reduced-density amorphous InGaZnO4 (ρ = 5.24 g cm⁻³), Ga atom (neighbours O at 1.82, 1.84 and 1.86 Å; nearest metal Zn at 3.13 Å; 1.84 Å from the defect) with the most spin in its sphere at an O vacancy (charge +1; the missing O was bonded to 1 Ga and 2 Zn; nearest metals Ga at 1.8 Å, Zn at 2.0 Å, Zn at 2.2 Å, Zn at 3.0 Å and Ga at 3.6 Å)
functional: HSE06 on r2SCAN geometries
remark: not checked against measurements; a learned potential made the glass; this method's Ga and In couplings were 30 to 70% too small in two measured radicals; the isotropic part lacks core polarization; this form is never the stable one in HSE06
Fermi contact term of the ⁶⁹Ga nucleus: 1361 MHz
principal value of A(⁶⁹Ga) with the smallest magnitude: 1302 MHz
⁶⁹Ga hyperfine principal value (intermediate in magnitude): 1305 MHz
largest-magnitude principal value of the ⁶⁹Ga hyperfine tensor: 1477 MHz

bare monoclinic-phase HfO2 (-111) substrate, surface Hf atom (bonded to 6 O, and to Si of the adsorbate; 1.3 Å below the adsorbate-free surface's top heavy atom) beside reacted Si2H6 (split into SiH3 (on O) and SiH3 (on Hf)), adsorbate coverage of 0.76 per nm²
functional: r2SCAN ΔSCF on r2SCAN+rVV10 geometries
remark: its lab check passed, but had no case like this; other products may be lower; less sure for a transition metal in a compound
XPS chemical shift of Hf 4f7/2 from the substrate component: -0.26 eV
initial-state contribution to the Hf 4f7/2 core-level shift relative to the substrate peak: -0.16 eV
ΔBE_final(Hf 4f7/2) vs. substrate peak: -0.10 eV

C substituting for Si at the (101) twin boundary in MnP-type NiSi, 0.99 solute atoms per nm²
functional: r2SCAN meta-GGA
remark: a lower structure may exist
closest C-Ni approach: 1.99 angstrom
closest C-Si approach: 2.02 angstrom
Bader charge on the carbon solute: -1.53 e
GB expansion along the plane normal, referenced to the clean GB: 0.00 angstrom

reaction MoH2Cp2* + H* → MoH2(Cp)* + CpH* on Mo(110) precovered with 4.6 H per nm², slab area 1.75 × 10⁻¹⁴ cm² per cell
functional: rev-vdW-DF2
remark: this method missed its lab check on clean surfaces' barriers; the barrier may be too low, as DFT didn't follow the whole path; DFT didn't follow the whole path
activation energy relative to the separately adsorbed reactants: 1.16 eV

α-cristobalite SiO2(101) with 4.9 Q3 silanols (single Si-OH) per nm², reaction O-SiH3* + H2O2 → O-SiH2(OOH)* + H2 (co-reactant's ligand exchange; following O-H* + SiH3(NiPr2) → O-SiH3* + HNiPr2; the grafted Si is bonded to one O of the surface), slab model with a 1.63 nm² lateral cell
functional: RPBE//r2SCAN+rVV10
remark: r2SCAN+rVV10 missed its lab check on barriers; a lower path may exist
activation energy from the adsorbed state: 1.45 eV
transition-state energy relative to the separated reactants: 1.11 eV
reverse barrier from the adsorbed products: 1.66 eV

Ga-substituted Al0.67Sc0.33N in the layered hexagonal phase, kept flat, with Ga at 16.7% cation-site occupancy, epitaxially strained to the (0001) plane of the wurtzite phase at +1% biaxial strain, single Al24Sc16Ga8N48 SQS
functional: HSE06 on r2SCAN+rVV10 geometries
remark: not checked against measurements
ΔE vs. wurtzite film: 208.4 meV per formula unit

butanal adsorbed on Si(100)-(2×1), with one Cl on each dimer atom, coverage 0.85 per nm², reacted: its O on 1 Si, 1 of its C on 1 Si, inserted into a surface bond, and in the surface 1 Si-Si bond opened
functional: r2SCAN+rVV10
remark: not checked against measurements; other products may be lower
energy change on reactive adsorption of the gas-phase molecule (negative if exothermic): -1.19 eV

a-In–Ga–Zn–O with cation ratio In:Ga:Zn = 3:2:1, O atom (bonded to 3 In and 1 Ga; 3.01 Å from the defect) at an O vacancy holding one H (charge +1; as H on metal; the missing O was bonded to 2 In and 2 Ga; nearest metals In at 2.0 Å, Ga at 2.3 Å, In at 2.3 Å, Ga at 2.4 Å and In at 2.9 Å)
functional: LAK on r2SCAN geometries
remark: such values missed their lab check; a learned potential made the glass
C_Q (e²qQ/h) of ¹⁷O: 1.71 MHz

F⁻ formation from gaseous FCN by electron-induced ion-pair dissociation, leaving CN⁺, parent molecule: cyanogen fluoride
functional: ωB97M-V//ωB97X-D3(BJ)
remark: not checked against measurements
thermodynamic threshold energy at 0 K: 16.02 eV

bare Ru(0001), C atom (bonded to H, 2 C and Ru, and to 3 Ru of the surface) of intact adsorbed Ru(EtCp)2, coverage 0.99 per nm²
functional: r2SCAN on r2SCAN+rVV10 geometries
remark: at best metastable, as a reacted form is lower
Q_Bader of C (ground state): -0.29 e
Bader charge of C with the core hole (hole charge included): -1.17 e
increase in the adsorbate's Bader electron population with the core hole (an overestimate of the charge transfer): 0.73

O2 adsorbed on β-Si3N4(0001) with 6.0 OH and 6.0 NH per nm², coverage 0.67 per nm², intact
functional: HSE06-D3//r2SCAN+rVV10
remark: not checked against measurements; the surface is metastable, as it has a lower form
adsorption energy (negative if bound): -0.11 eV

SiGe (F-43m) with Sb on 3.7% of the Ge sites (8.7×10²⁰ cm⁻³), ordered alloy, periodic array of neutral dopants, at the undoped r2SCAN lattice, no spin-orbit coupling
functional: TASK on r2SCAN geometries
remark: not checked against measurements
valence-band shift ΔEv relative to the undoped crystal, aligned at the host cores: -0.053 eV
fraction of spectral weight preserved at the valence band edge: 100 %
Sb contribution to the valence band maximum: 2.9 %
EC(doped) − EC(undoped) with the host cores aligned: -0.089 eV
unfolded weight at the conduction band edge Ec: 98 %
Sb share of the CB edge: 4.8 %

gaseous Ru(PhEt)(dmbd), name: (2,3-dimethylbutadiene)(ethylbenzene)ruthenium
functional: r2SCAN-D4//ωB97X-D3(BJ)
remark: not checked against measurements; the ion is at best metastable
electron affinity E(optimized neutral) − E(optimized anion): -0.44 eV
anion VDE: 0.31 eV

4H-silicon carbide, F_C center, 4H polytype, C(h) site, q = +3, no phonon-carrier scattering, defect concentration 1×10²⁰ cm⁻³
functional: r2SCAN + T-matrix and Boltzmann transport
remark: this method missed its lab check on dopants that give free carriers; the defect's scattering is probably a little low; rough, as a distortion around the defect is nearly unstable
phonon thermal conductivity normal to the c-axis at 300 K: 189 W m⁻¹ K⁻¹
κph(300 K) along c: 162 W m⁻¹ K⁻¹

unimolecular decomposition of GeF3Br(g) to GeF2Br(g) and F(g)
functional: B2GP-PLYP-D3(BJ)//ωB97X-D3(BJ)
remark: not checked against measurements
bond dissociation energy (BDE) at 0 K: 5.17 eV

freestanding ZrO2 membrane with (111) faces and 5 cation layers, derived from the cubic Fm-3m polymorph, H2O coverage of 2 per 45 Å² on each side
functional: r2SCAN on r2SCAN+rVV10 geometries
remark: not checked against measurements
E_rel of the parent crystal (reference: bulk monoclinic P21/c): 167.6 meV per cation